[DFT-HSE06] Ag1 Au3 Li4 O4 [C2/m]: calculated direct gap Eg,dir = 1.894 eV, harmonic mean of the directional hole effective masses = 0.354 m_0
[WC] Cu2 Ge1 S1 Te2 [Imm2], [001] axis strained uniaxially by +3%: DOS near EF (about ±0.2 eV) = 0.283 states/eV per atom, strain energy Es = 1.825 meV/atom, σ (uniaxial, tension positive) = 0.818 GPa
[DFT-PBEsol] VFeCoAl [F-43m]: lowest optical phonon frequency at Γ (imaginary shown as negative) = 238.4 cm⁻¹
[vdW-DF3-opt1] ordered Hf0.5Zr1.5Cu [P4mm]: cell volume per atom = 18.6 Å^3/atom
[PET-MAD-S 1.6 (machine-learned potential)] Ca1 O8 Ti1 V2 [I-4m2]: B0 = 141 GPa
[RS-DDH] Ca3Sc4O9 [R3], on the lattice of Sr3Sc4O9: calculated electronic band gap = 6.27 eV
[DFT (LDA)] Ge6 S2 Se1 Te3 [Cm] (remark: doubtful: it includes the strain energy of another functional's geometry): enthalpy of formation = -0.17 eV atom⁻¹
[CAM-B3LYP] Be4 In1 Ir1 [F-43m], fixed Be4IrAl cell: calculated electronic band gap = 2.76 eV
[DFT-PBEsol] ordered Al0.25In0.25Ga0.5As0.75Sb0.25 [Amm2], +1.5% (001) biaxial strain: cell volume per atom = 25.9 Å^3/atom
[AM05] H6 Li1 Na2 Rh1 [P-3m1]: enthalpy of formation = -0.35 eV atom⁻¹
[DFT-PBEsol] B2 N1 P1 [R3m], +4.5% (10-10) biaxial strain: cell volume per atom = 9.4 Å^3/atom
[SCAN] Al5 Cu1 Ti1 [P4/mmm]: DOS near EF (about ±0.2 eV) = 0.557 states/eV per atom
[DFT-PBEsol] C2 In1 Sb1 V4 [P-6m2]: DOS near EF (about ±0.2 eV) = 0.771 states/eV per atom, Hill shear modulus = 78.45 GPa, VRH-averaged elastic modulus E = 200.0 GPa, elastic stiffness c11 = 231.8 GPa, elastic stiffness c12 = 65.24 GPa, elastic stiffness c13 = 123.7 GPa
[r²SCAN+rVV10] Cu1 Pd2 Zn1 [P4mm] (remark: doubtful: it relaxed to a cell whose proportions differ from the given one's by over 8%): B0 = 166 GPa
[DFT-PBEsol] Cs1 Na1 O4 Os1 [I-4], -1.5% (100) biaxial strain: lowest optical phonon frequency at Γ (imaginary shown as negative) = 71.22 cm⁻¹, ⟨ε∞⟩ = 2.666, mean long-wavelength refractive index = 1.633
[DFT-PBEsol] CsAu3Te2 [P-3m1]: Debye temperature from elastic wave velocities = 84.36 K
[DFT-HSE06] Al1 Au1 In4 Te8 [P-42m]: calculated electronic band gap = 1.04 eV
[DFT-r2SCAN] ordered YPd2Sn0.5Si1.5 [Amm2], fixed Y2Mn4SnSi3 cell: lowest optical phonon frequency at Γ (imaginary shown as negative) = 73.96 cm⁻¹
[DFT-PBEsol] C1 Zr2 [P-3m1], fixed Nb2C cell: lowest optical phonon frequency at Γ (imaginary shown as negative) = 208.9 cm⁻¹
[DFT-r2SCAN] ordered Ba3Mg0.5Zn0.5Se4 [R32]: cell volume per atom = 33.2 Å^3/atom
[PET-OMat-S (machine-learned potential)] ordered Ta2CSi0.5Ge0.5 [P-6m2]: enthalpy of formation = -0.53 eV atom⁻¹
[DFT-r2SCAN] C6 Si4 Ta1 Ti1 [P3m1] (remark: doubtful): phonon-limited basal-plane resistivity at 300 K = 122.4 uOhm cm, phonon-limited resistivity along the c axis at 300 K = 5255 uOhm cm, EPC constant λ = 0.724, electronic mean free path at T = 300 K = 2.993 nm
[DFT-r2SCAN] F6 Nb1 Zn1 [P312], +0.8% (0001) biaxial strain (remark: without LO-TO splitting): maximum zone-center phonon frequency (no LO-TO splitting) = 614 cm⁻¹
[r²SCAN+SOC] Cd2 S2 Sn1 Te1 [P3m1], fixed Pb2SnS2Te cell: calculated direct gap Eg,dir = 0.230 eV
[AFQMC] Cd1 Te1: B0 = 46 GPa; vs experimental value: bulk modulus 42.4 GPa (cubic, 298 K)
[DFT-r2SCAN] ordered Mg0.5Hg0.5Se0.75Te0.25 [R3m]: cell volume per atom = 29.6 Å^3/atom
[PET-OMAD-S (machine-learned potential)] Ir4Bi4TeSe3 [R3]: B0 = 125 GPa
[SevenNet-l3i5 (machine-learned potential)] Ba2 Ca1 Sn1 Te4 [P2/m]: enthalpy of formation = -1.38 eV atom⁻¹
[DFT-r2SCAN] SiO2 [Ibam], -2.4% uniaxial strain along [100]: first-shell O bond distance (max.) = 1.624 Å, mean transverse strain ε_trans = -0.089 %
[DFT-HSE06] Lu1 Mg3 Y2 [P4/mmm]: calculated electronic band gap = 0.00 eV
[HSE06+D3] Hf2 S6 Sn1 [P-3m1], at 1.5 gigapascals: calculated electronic band gap = 1.76 eV
[DFT-r2SCAN] Al8 Co1 Fe1 Mn2 [I4/mmm] (remark: doubtful): lowest optical phonon frequency at Γ (imaginary shown as negative) = 13.48 cm⁻¹